[PBEsol] stannous sulfide (space group Pnma), (110) surface, 3.8 Å thin film: IP = 5.15 eV [measured: SnS (Pnma): ionisation energy = 4.71 eV (single crystal, 300 K, XPS)]
[GFN1-xTB (tight binding)] CdI2-type platinum(IV) selenide: mean density of states in a window of roughly ±0.4 eV centred on EF = 0.335 states/eV per atom
[HSE06@PBE] GeBiSbTe4, sheet: EA = 4.06 eV
[PBEsol] GaAl2N3 (space group Cmc2_1), C at the N position (CN) (next to 2 Al and 2 Ga), substituted fraction x = 1/18: unit-cell parameter a = 9.394 angstrom, cell length b = 5.446 angstrom, lattice parameter c = 5.094 angstrom, mean dopant-site bond length (CN = 4) = 1.962 angstrom, ΔV/V (per-atom volumes) = 0.928 %
[PBE] Ge2Sn3SiN8 (space group Cm): average electron effective mass = 0.13 mₑ
[PBEsol] Cu2S, (001) film, about 8 Å thick, with Li for the outermost Cu: mean nearest-neighbour distance = 2.313 angstrom, out-of-plane distance between the outermost atoms = 6.358 angstrom, nearest-neighbour distance from a substitution site to the rest of the slab = 2.380 angstrom
[revPBE+D3(BJ)] Mg3Au (space group P63/mmc), (0001) surface, 8.5 Å film (remark: doubtful: it includes the strain energy of another functional's geometry): surface formation energy = 1.40 J/m2
[LDA] Co2Pd (space group P-3m1): mean density of states in a window of roughly ±0.4 eV centred on EF = 1.065 states/eV per atom, spin polarization P close to the Fermi level = -44.49 %, highest spin moment of any atom = 1.668 μB